C11b WSi2 (3 3 10)[1-10] symmetric tilt grain boundary; DFT (PBEsol) (remark: not checked against measurements); work of separation of the interface 3.77 J m-2
clean Cu(111) surface, tetrakis(dimethylamido)zirconium adsorbed on a full inhibitor layer of acetic acid (bound by AcOH → C2H3O2* + ½ H2; 6.7 per nm²), lateral cell area: 1.48 nm²; rev-vdW-DF2//r2SCAN+rVV10 (remark: not checked against measurements); molecular ΔE_ads (negative for binding) -0.48 eV
the reaction SiH2Cl* → SiH2* + Cl* on Si-terminated PtSi(011) (axes b < a < c); r2SCAN+rVV10//rev-vdW-DF2 (remark: the same calculation in rev-vdW-DF2 missed its lab check; no saddle, as the path falls straight to the products); E_max(proposed path) − E(adsorbed reactant) 0.37 eV
monoclinic hafnium oxide [P21/c], interstitial Ni atom, charge -1, spin 1/2, about C1 symmetry, nucleus: Ni with 3 O at 1.94 to 2.14 Å and 5 Hf at 2.56 to 2.71 Å, part of the defect and with the most spin; HSE06 hybrid DFT (remark: not checked against measurements; this charge is never the stable one); ⁶¹Ni quadrupole coupling constant 39.1 MHz; quadrupole asymmetry parameter 0.36
Al4Ca [I4/mmm], off-center C on the Al site, crystallographic Al site with multiplicity 4 and Wyckoff letter e; r2SCAN meta-GGA (remark: a host atom left its site as it relaxed; may depend on the cell's size); ΔV_rel, 180-site supercell -24.8 Å³; distance from the point-defect atom to the closest aluminum atom 2.03 Å; C defect-atom offset from the site center, Δr 0.91 Å
a-InGaZnO4 (cooling rate 270 K/ps), nearest metal to an H on metal at interstitial H (charge -1); HSE06 on r2SCAN geometries (remark: such values missed their lab check; a learned potential made the glass; some sites aren't minima in HSE06; some sites include a lasting rearrangement of the glass; most sites probably have a lower form); magnitude of the ⁶⁷Zn quadrupole coupling constant C_Q, averaged over 14 sites where the metal is Zn 23.6 MHz; unsigned ⁶⁷Zn QCC (C_Q), min. over 14 Zn sites 10.9 MHz; greatest magnitude of C_Q = e²qQ/h for ⁶⁷Zn among 14 sites where the species is Zn 49.5 MHz; 1σ scatter of absolute ⁶⁷Zn C_Q values over 14 sites occupied by Zn 10.1 MHz; size of the quadrupole coupling C_Q of ⁶⁷Zn (mean over the 9 sites where it's bonded to 3 O and 1 H) 20.6 MHz; size of the quadrupole coupling C_Q of ⁶⁷Zn (mean over the 4 sites where it's bonded to 4 O and 1 H) 23.9 MHz
rutile TiO2 with 1 Y for Ti and 1 F for O in 16 formula units, lowest arrangement found, stress-free, space group Cm, the ideal rutile cell's axes a ≤ b; DFT (PBEsol) (remark: not checked against measurements; the rutile cell can't hold a distortion that may lower it; functionals disagree on how polar it is; the cell is polar, so this may be a frozen ferroelectric's response; undoped rutile TiO2 comes out much too soft; includes local shifts around the defects); ionic polarization calculated from formal charges 9.8 μC/cm²
Si32P4O74 supercell representing PSG with Si/P = 8, one NH3 molecule, energetically preferred site in one glass model, centered 2.22 Å from the nearest atom of the unperturbed network, closest approach H–O at 1.91 Å, guest at rest; r2SCAN+rVV10 (remark: the glass is a bond-switching model); 7th highest guest harmonic frequency in the frozen-host approximation 890 1/cm; 8th highest guest harmonic frequency in the frozen-host approximation 810 1/cm; 9th highest guest harmonic frequency in the frozen-host approximation 450 1/cm; 10th highest guest harmonic frequency in the frozen-host approximation 370 1/cm; 11th highest guest harmonic frequency in the frozen-host approximation 340 1/cm; 12th highest guest harmonic frequency in the frozen-host approximation 270 1/cm
N2 on NH-precovered Rh(111) (4.0 NH/nm²), simulation cell of 1.01 nm² in the surface plane; optB88-vdW//rev-vdW-DF2 (remark: the same calculation in rev-vdW-DF2 missed its lab check on clean surfaces); binding energy to the surface (negative if bound) -0.56 eV; ΔE_ads relative to the clean surface (positive = weaker adsorption) 0.07 eV
SiI4* dissociation to SiI3* and I* on C54-phase TiSi2(131) with mixed Si/Ti termination (indexed with a < b < c); harmonic transition-state theory on RPBE//rev-vdW-DF2 (remark: it probably has a faster way to split; no saddle, as the path falls straight to the products; a reactant or product has no intact minimum); log10 of the reverse rate constant in s⁻¹ at 300 °C, per site at unit coverages 0.2
(0001) surface of β-Si3N4 with NH2 and NH coverages of 6.0 and 6.0 nm⁻², C atom (in C4H12HfN2; bonded to 3 H and N; one of 4 alike) of the adsorbed product of the step N-H* + N-Hf(NMe2)3* → (N)2Hf(NMe2)2* + HNMe2 (earlier: Hf(NMe2)4 binds at N-H and loses NMe2 as HNMe2), adsorbate coverage of 0.67 per nm²; r2SCAN ΔSCF on r2SCAN+rVV10 geometries (remark: not checked against measurements; the product may have lower forms); C 1s binding energy minus that of C bonded to 3 H and one N in Hf(NMe2)4 gas -1.22 eV; initial-state contribution to ΔCEBE(C 1s) w.r.t. C bonded to 3 H and N in an isolated Hf(NMe2)4 molecule -0.43 eV; screening contribution ΔE_scr to the C 1s XPS shift from C with 3 H and one N as nearest neighbours in Hf(NMe2)4 vapour -0.79 eV
third transition state in the aqueous cleavage of the Ge-O bond of GeF3-OSiH3 (a cluster model of SiGe's oxide) by HF with H3O⁺, 3 further explicit waters, etchant at 1 mol/L, its parts already together, associative path; at this point: H transfer; ωB97M-V/SMD//B3LYP-D4; Ge-O Wiberg bond order (bond to the leaving group) 0.50; IAO atomic charge at the Ge centre 1.87 e; IAO atomic charge on the departing O atom -0.87 e